Computed values

Formula, Symmetry, System, Functional, Largest atomic spin magnetic moment [μB], Maximum absolute local orbital moment [μB]
Ce2AgAuSi2, No. 156, uniaxial strain ∥ [1-100]: -4.5%, PBEsol+SOC, 0.644, 0.496